First-principles data

Crystal  Symmetry  System  Functional  Remark  Result
an O vacancy near the interface of HfO2/SiO2 on Si(001) (model 2)  -  3.1 Å into the amorphous HfO2 from interface 3, the second interface of SiO2 with HfO2, at a site bonded to 3 Hf  TASK  one site in one model; shallow levels aren't counted; a nearby site is lower; a lower state of another sort isn't counted; includes a wider rearrangement of the stack; a lower structure may be missing  charge state of lowest formation energy over the whole Si band gap 2 e
amorphous In-Ga oxide (In:Ga = 1:1)  -  O atom (bonded to 3 Ga at 1.87 to 1.93 Å), defect-free, quenched sample 5  LAK on r2SCAN geometries  such values missed their lab check; a learned potential made the glass  C_Q(¹⁷O) 5.98 MHz
4H-SiC(0001), with one OH on each top Si atom  -  ordered monolayer of the aminosilane C15H36N2Si (O-H* + R-SiMe2(NMe2) → O-SiMe2R* + HNMe2, R = 11-aminoundecyl), 2.04 molecules per nm², 1 per cell  rev-vdW-DF2  this kind of calculation missed its lab check; on the hexagonally stacked one of this polytype's two terraces  coating thickness t (highest atom of the surface before coating to highest atom of the monolayer, H ignored) 8.5 Å
amorphous Ga2O3  -  O atom (bonded to 3 Ga at 1.90 to 1.92 Å), defect-free, quenched sample 8  r2SCAN with semicore states  such values missed their lab check; a learned potential made the glass  C_Q(¹⁷O) 6.09 MHz
one Ti adatom on strained Rh(111) (εxx = εyy = +3%)  -  -  RPBE  the same calculation in r2SCAN+rVV10 missed its lab check on metal adatoms  Ead, free-atom reference (negative for exothermic adsorption) -6.089 eV
amorphous SiO2 with 4.1 F per nm²  -  etch step (*O)SiF3 + FNO(g) → *ONO + SiF4(g) (FNO breaking the last Si-O back bond; once the site has reacted with 2 HF), at the Si that starts bonded to F at 1.56, F at 1.57, F at 1.57 and O at 1.60 Å, whose 1.60 Å bond breaks, 1.45 nm² cell  RPBE//r2SCAN+rVV10  not checked against measurements; a better way to the gas may need less; one patch of a glass that a learned potential made; one site of one small amorphous model; the surface is metastable, as it has a lower form  desorption energy of the gas-phase product -0.87 eV
wurtzite AlN  P6₃mc  Ca-on-Al substitution, charge 0, spin 1/2, about Cs symmetry, nucleus: Al with 4 N at 1.88 to 1.90 Å, 3.28 Å from the atom with the most spin, mean of 2 alike  PBEsol on HSE06 geometries  the isotropic part lacks core polarization  isotropic ²⁷Al HFCC -0.34 MHz; axial part b of the aluminum-27 hyperfine interaction (A∥ = A_iso + 2b) 0.38 MHz
crystalline CaF₂  Fm-3m  etch reaction CaF2(s) + 2 CH3OH(g) → Ca(OCH3)2(g) + 2 HF(g)  RPBE//r2SCAN+rVV10  only r2SCAN+rVV10 has a lab check's verdict  overall reaction energy, normalised to the number of atoms removed 4.57 eV
AlCl₃* dissociation into AlCl₂* and Cl* on Al-terminated Al₃Ti(110) with 6.4 preadsorbed I atoms per nm²  -  1.4 nm² cell  rev-vdW-DF2  this method missed its lab check on clean surfaces' barriers; the layer has a lower arrangement that the search missed; the saddle has no imaginary mode on a rigid slab; getting through the layer probably has a higher barrier; the saddle is mainly another motion than the bond's breaking  apparent activation energy relative to the gas-phase reactant 0.60 eV
reaction Ru(dmpd)2* + O* → Ru(CH3C(CH)CHC(CH2)CH3)(dmpd)* + OH* on Ru(0001) precovered with 7.5 O per nm²  -  1.59 nm² cell, dmpd: 2,4-dimethylpentadienyl  rev-vdW-DF2  -  transition-state C–H bond length for the bond being broken 1.35 Å; transition-state H–O distance for the bond being formed 1.29 Å; magnitude of the imaginary vibrational wavenumber at the saddle point, slab kept rigid 1399 cm^-1; total net Bader charge of the adsorbed species in the TS geometry -0.41 e; zero-point vibrational energy correction to the forward reaction barrier -0.25 eV
adsorbate-free Co(0001) surface  -  ordered monolayer of the thiol C6H5F9S (R-SH → RS* + ½ H2, R = 1H,1H,2H,2H-perfluorohexyl), 3.17 molecules per nm², 1 per cell  rev-vdW-DF2  this kind of calculation missed its lab check  coating thickness t (highest atom of the surface before coating to highest atom of the monolayer, H ignored) 8.4 Å
HfF₄ (1̄11)  -  reaction Hf* + 4 F* + SiCl4(g) → Hf vacancy + HfF3Cl(g) + SiFCl3(g) at a top Hf atom (originally bonded to 6 F), 1.78 nm² cell  RPBE//r2SCAN+rVV10  r2SCAN+rVV10 missed its lab check on which materials etch  overall reaction energy, normalised to the number of atoms removed 0.91 eV
a-Si₃N₄ with 4.3 NH₂ sites and 4.3 NH sites per nm² of surface  -  surface N atom (bonded to H and Si, and to C of the adsorbate; donating an H bond to N; 0.6 Å below the adsorbate-free surface's top heavy atom) beside reacted 2,2,6,6-tetramethyl-3,5-heptanedione (enol) (inserted into a surface Si-N bond), coverage 0.43 per nm²  r2SCAN+rVV10  one small patch, and a learned potential made the glass; the surface is metastable, as it has a lower form; other products may be lower  bond length d(N-H) 1.02 Å; bond length d(N-Si) 1.76 Å; interatomic distance of the N-C bond (substrate to adsorbate) 1.44 Å; donated H-bond length (H···N) 2.11 Å
GeH₄ adsorbed on hydroxylated wurtzite ZnO(0001) with 5.6 bridging OH per nm²  -  coverage 0.92 per nm², intact  r2SCAN+rVV10  not checked against measurements; the slab has an unscreened polarization field  E_ads (negative for stable adsorption) -0.39 eV
zinc tin oxide (Zn₂SnO₄)  P4₁22  K-on-Zn substitution, on the 4c site with 4 O neighbours at a mean 1.99 Å  HSE06  a lower state may be missing; a further charge may be stable; not checked against measurements  highest stable defect charge state 1 e; minimum stable charge q_min -1 e
N diffusion along the Σ5 (001) twist grain boundary in fcc Ir  -  -  PBEsol  the same calculation in r2SCAN missed its lab check  N_i migration barrier, [310] direction 1.76 eV; N_i migration barrier, [1̄30] direction 1.76 eV
bare (111) surface of cubic bixbyite In₂O₃  -  surface In atom (bonded to 5 O, and to Cl of the adsorbate; 1.3 Å below the adsorbate-free surface's top heavy atom) beside intact adsorbed MoO2Cl2, coverage 0.56 per nm²  r2SCAN+rVV10  at best metastable, as a reacted form is lower  minimum bond distance r_min(In–O) 2.09 Å; distance from In to its farthest bonded O neighbor 2.27 Å; interatomic distance of the In-Cl bond (substrate to adsorbate) 2.59 Å
ZrO₂(1̄11) (monoclinic, clean surface)  -  ordered monolayer of the phosphonic acid C11H26NO3P (R-PO(OH)2 → RPO3H* + H*, R = 11-aminoundecyl, H* on a surface anion)  r2SCAN+rVV10 on rev-vdW-DF2 geometries  this kind of calculation missed its lab check; at one density or more, a proton has passed between the heads, so the equation gives their average form; at one density or more, protons moved, so the layer isn't quite the equation's product  grafting density that minimizes the energy per molecule (candidates 2.25 and 4.51) 2.25 molecules/nm²
(111) surface of germanium with every outermost atom terminated by a single hydrogen atom  -  etch step (*Ge)Si(OH)3 + HF(g) → *GeH + SiF(OH)3(g) (HF breaking the last Si-Ge back bond), 1.25 nm² cell  HSE06-D3(BJ)//r2SCAN+rVV10 with a ωB97M-V cluster correction  r2SCAN+rVV10 missed its lab check on barriers  forward barrier from the adsorbed state 1.74 eV; ΔETS vs. isolated reactants 1.26 eV; transition-state energy relative to the adsorbed products 2.63 eV
a-In-Ga-Mg-O (In:Ga:Mg = 1:1:1) containing an H_i defect  -  154-atom sample no. 3  DD-PBE0 + transition-state theory with r2SCAN prefactors  a learned potential made the glass; the activation energy is too high, to judge by measurements on In-Ga-Zn oxides  log10 of the defect diffusivity in cm²/s, charge +1, 100 °C -21.2; log10 of the defect diffusivity in cm²/s, charge +1, 200 °C -16.9; log10 of the defect diffusivity in cm²/s, charge +1, 300 °C -14.2; log10 of the defect diffusivity in cm²/s, charge +1, 400 °C -12.2
amorphous MgAl2O4  -  one H2O molecule, at one cell's lowest site, centred 2.03 Å from the nearest atom of the undisturbed glass, closest contact H to O 1.47 Å  r2SCAN+rVV10  not checked against measurements; a learned potential made the glass; bonds of the glass change; for the intact gas, which may also react with the glass  ΔE_sol (free gas → dissolved state, negative if exothermic) -0.63 eV; ΔZPE of dissolution 0.14 eV
substitutional N_O defect at the (010) 180° domain wall of Pca2_1 ZrO₂  -  with the tetragonal pattern kept and the polar layers in register, charge -1, defect at (0.25, 0.75, 0.25) of the non-polar parent's cell, 3-fold O site, one defect per 54 Å² of wall  r2SCAN on r2SCAN+rVV10 geometries  not checked against measurements; the wall slides freely from some places; uncorrected for its images' field, which can attract the wall  defect–domain-wall binding energy (positive = attractive) 0.354 eV
the gas-phase oxidative addition Ru(PF3)4 + CH4 → RuH(CH3)(PF3)4  -  -  PW6B95-D3(BJ)//ωB97X-D3(BJ)  the same calculation in ωB97M-V missed its lab check on activation energies  298 K activation enthalpy for the singlet channel measured from the separated-reactant asymptote 32.7 kJ/mol
baddeleyite-type HfO₂  -  O vacancy next to a Zr-on-Hf substitution, charge -1, spin 1/2, on the O site with 4 Hf at a mean 2.20 Å, about C1 symmetry, nucleus: Hf with 7 O at 2.05 to 2.26 Å, 3.41 Å from the atom with the most spin  HSE06  hardly checked against measurements for such a metal; the orbital term is left out, and may be large; the isotropic part lacks core polarization  ¹⁷⁷Hf principal hyperfine coupling constant (smallest in magnitude) 7.39 MHz; ¹⁷⁷Hf HFC principal value Aii (second largest in magnitude) 7.78 MHz; ¹⁷⁷Hf HFC principal value Aii (greatest in magnitude) 8.11 MHz
amorphous phase of In-Ga-Zn-O with 3:1:1 cation stoichiometry  -  Zn atom (neighbours O at 1.96, 2.00, 2.18 and 2.29 Å; H at 1.57 Å; nearest metal Ga at 2.94 Å; 1.57 Å from the defect) at interstitial H (charge -1; as H on metal; nearest metals Zn at 1.6 Å, In at 2.0 Å, In at 2.7 Å, Ga at 3.1 Å and In at 3.4 Å)  HSE06 ΔSCF on r2SCAN geometries  not checked against measurements; a learned potential made the glass; usually not the lowest form at this charge; without the cell's charged background, about 0.2 eV higher per unit of positive charge  Zn 2p core-level shift (CLS) from the mean Zn binding energy in the pristine film 0.04 eV
c-Si  -  substitutional Zn next to substitutional S, charge +1, spin 1/2, about Cs symmetry, nucleus: Si with 4 Si at 2.35 to 2.37 Å, 2.36 Å from the atom with the most spin, mean of 2 alike  DD-PBE0 on HSE06 geometries  probably depends on the cell's size  Voronoi atomic spin population ρ 0.035 electrons
a P vacancy near the interface of pseudomorphic In0.5Ga0.5P on GaAs(001)  -  3.5 Å into the In0.5Ga0.5P from interface 1, at a site bonded to 2 Ga + 2 In  r2SCAN  one site in one model; the same calculation in HSE06 missed its lab check  +1/0 trap level above the GaAs valence band edge 0.55 eV; 0/-1 trap level above the GaAs valence band edge 0.62 eV
the reaction SiH3N(CH3)2* → N(CH3)2* + SiH3* on Ni/Si-terminated NiSi(010) (axes b < a < c)  -  -  r2SCAN+rVV10//rev-vdW-DF2  not checked against measurements; a pose with a barely broken bond is lower  energy of reaction with all species adsorbed separately -0.10 eV
O interstitial near the SiO₂/Si₃N₄ interface  -  1.5 Å into the amorphous Si3N4 from interface 2, bonded to 3 Si at charge +2, bonded to 2 Si at charge -2, Fermi level at the VBM of amorphous Si3N4, against O2 molecules  r2SCAN  one site in one model; the defect moves or rebonds away from this site; its depth differs with its charge; not checked against measurements  defect formation energy E_f for q = -1 1.17 eV; defect formation energy E_f for q = -2 2.39 eV
isolated In adatom on TiN(111) with F adsorbed at full coverage on the would-be N sites of the next layer  -  -  transition-state theory on RPBE with r2SCAN+rVV10's prefactor  the same calculation in r2SCAN+rVV10 missed its lab check on barriers; an idealized termination; only a scale, as the barrier is under 3 kT  per-path rate constant for hopping in the lowest-barrier direction at 25 °C 1.6e+11 s⁻¹; per-path rate constant for hopping in the lowest-barrier direction at 100 °C 2.4e+11 s⁻¹; per-path rate constant for hopping in the lowest-barrier direction at 250 °C 3.8e+11 s⁻¹; per-path rate constant for hopping in the lowest-barrier direction at 400 °C 4.9e+11 s⁻¹
N-adatom 2×2 surface of GaN(0001), covered with H  -  reaction Zn(C2H5)2(g) + H* → ZnC2H5* + C2H6(g) (exchange with a surface group; the molecule's C atom bonds to the surface group's H atom, and the rest of the molecule stays on the surface) at a surface N adatom, 1.05 nm² cell  r2SCAN+rVV10  -  Bader charge on the reacting N atom in the transition state -1.53 e; Bader charge on the reacting H atom in the transition state 0.33 e; Bader charge on the reacting Zn atom in the transition state 0.91 e; Bader charge on the reacting C atom in the transition state -0.34 e
[Ce(NCS)(H₂O)₇]²⁺ dissolved in water  -  dodecahedral, doublet, ligand bound by 1 N; ligand, in any protonation state: thiocyanate  B3LYP-D4/C-PCM with 12 explicit outer waters  -  avg. d(Ce–N_ligand) 2.601 Å; mean Ce–O(H2O) bond length 2.592 Å; nHB donated to outer-shell waters 14; number of hydrogen bonds accepted from outer-sphere water molecules 9